With HSE06, we obtain for the (10$\bar{1}$0) facet of trigonal MgZn$_{2}$F$_{6}$ (P$\bar{3}$1m) (film thickness 8.8 Å) a computed energy gap of 6.7 eV.
Calculations on tetragonal Sc$_{8}$CoAu$_{5}$Cu$_{2}$ (I4/mmm) with N12 yield a computed energy gap of 0.0 eV.
With HISS, we obtain for the (001) facet of monoclinic Cr$_{2}$Ta$_{2}$C$_{3}$ (C2/m) (film thickness 9.7 Å) a computed energy gap of 0.0 eV.
With B3LYP, we obtain for YbOCl (C2/m) (remark: 4f levels left out) a computed energy gap of 6.4 eV.
With HSE06, we obtain for the (110) facet of cubic Ti$_{2}$WAl (Fm$\bar{3}$m) (film thickness 8.9 Å) a computed energy gap of 0.0 eV.
With PBEsol, we obtain for a (100) film of Sc5SiSe4 (about 9 Å thick ({310} on the underlying cubic axes), with S for the outermost Se) a computed energy gap of 0.0 eV.
Calculations on the (010) surface of Li2TlCl3 (Immm) (7.7 Å film) with HSE06 yield a computed energy gap of 4.3 eV.
Calculations on a free-standing 2D crystal of trigonal La$_{2}$PbI$_{2}$ (P$\bar{3}$m1) (layer number N = 1) with HSE06+D3(BJ) yield a computed energy gap of 0.6 eV.
Calculations on trigonal SrInSnH (P3m1) with r2SCAN yield a computed energy gap of 0.7 eV.
Calculations on the (100) facet of monoclinic Ca$_{2}$Cu$_{2}$Ga (C2/c) (film thickness 13.7 Å) with r2SCAN yield a computed energy gap of 0.0 eV.
Calculations on the (010) facet of monoclinic KNO$_{2}$ (P2$_{1}$/c) (film thickness 9.5 Å) with LDA yield a computed energy gap of 2.1 eV.
With LDA, we obtain for orthorhombic ordered Cd$_{0.75}$Zn$_{0.25}$S$_{0.75}$Se$_{0.25}$ (Pmm2) a computed energy gap of 1.1 eV.
With r2SCAN, we obtain for a (100) film of Ti2Pt (about 8 Å thick, with Rh for the outermost Pt) a computed energy gap of 0.0 eV.
With GW (G0W0 from PBE), we obtain for CaBe2N2 (I4/mcm) a computed energy gap of 3.7 eV.
With HSE06, we obtain for Cu2ScAlS2Se2 (C2) a computed energy gap of 2.5 eV.
Calculations on orthorhombic NiAu$_{2}$CuSn$_{2}$ (Immm) with PBEsol yield a computed energy gap of 0.0 eV.